According to transition-state theory on r2SCAN+rVV10, the reaction O-H* + Hf(NMe2)4 → O-Hf(NMe2)3* + HNMe2 (Hf(NMe2)4 = tetrakis(dimethylamido)hafnium) at a full inhibitor layer of 1-octanethiol (bound by OctSH + OH* → C8H17S* + H2O; 4.2 per nm²), less one molecule per cell, on amorphous HfO$_2$ with 6.7×10¹⁴ OH/cm² (1.19 nm² supercell, gas pressure 10 Pa) (remark: not checked against measurements; a surface atom is drawn up, over an unknown barrier; an unconfirmed saddle; one patch of a glass that a learned potential made; the separated products may be too high; with estimated vibrations) has a log10 of the site-normalised net rate (s⁻¹) at 150 °C, parallel reactions not considered of -18.2, a log10 of the site-normalised net rate (s⁻¹) at 250 °C, parallel reactions not considered of -15.8 and a log10 of the site-normalised net rate (s⁻¹) at 350 °C, parallel reactions not considered of -14.1.